DFT results

formula; space group; case; functional; remark; result
CoGa6O; P-1, No. 2; -; DFT-r2SCAN; -; net magnetization 0.00 Bohr magnetons per atom
VSiO3; R-3, No. 148; -; DFT-HSE06; -; V/N 9.1 Å³/atom
Ca2MnRuO6; P21/c, No. 14; -; DFT-r2SCAN; -; "D_calc 5.05 g/cc; energy relative to competing phases -1 meV atom⁻¹; cohesive energy per atom 5.43 eV atom⁻¹; electronic DOS g(E_F) 0.17 per eV per atom"
Zr2WRe3; P63/mmc, No. 194; -; DFT-r2SCAN; -; "D_calc 14.47 g/cc; energy relative to competing phases 9 meV atom⁻¹; cohesive energy per atom 7.34 eV atom⁻¹; electronic DOS g(E_F) 0.87 per eV per atom"
L12 ZrIr3; -; -; DFT-r2SCAN; -; "shear modulus G 166 GPa; tensile modulus 417 GPa"
HgTeO2F2; Cmcm; -; DFT-r2SCAN; -; V/N 16.4 Å³/atom
BiRhRuO6; P-31m, No. 162; -; r2SCAN+rVV10; -; V/N 12.5 Å³/atom
Bi2CoSnO6; Pc, No. 7; -; r2SCAN+U+rVV10; -; heat of formation -1.50 eV atom⁻¹
GeV2S5; P21/m, No. 11; -; r2SCAN+rVV10; the magnetic order is undecided; "highest magnetic moment on any atom 1.69 μB; saturation magnetic polarisation J_s 0.00 T; energy by which FM order is favored over the best competing order 0.0 meV per magnetic atom"
ScIr5SnB3; Pmc21, No. 26; -; DFT-r2SCAN; -; "shear modulus G 81 GPa; tensile modulus 219 GPa"
RbN; C2/m, No. 12; -; DFT-r2SCAN; -; V/N 37.3 Å³/atom
TiMo2Si; P42/mmc, No. 131; (101) face; DFT-r2SCAN; -; surface energy per unit area 2.57 J/m²